HSE06 run on monoclinic HfO2 in #14, Lu–Ti defect pair (Lu(Hf)–Ti(Hf)), charge +1, spin 1, about C1 symmetry, nucleus: Hf with 7 O at 2.03 to 2.21 Å, 4.46 Å from the atom with the most spin (remark: hardly checked against measurements for such a metal; the isotropic part lacks core polarization) finished: ¹⁷⁷Hf HFC principal value A_ii (lowest in magnitude) = -8.43 MHz, ¹⁷⁷Hf A-tensor eigenvalue of intermediate magnitude = -9.73 MHz, ¹⁷⁷Hf principal hyperfine coupling constant (largest in magnitude) = -10.6 MHz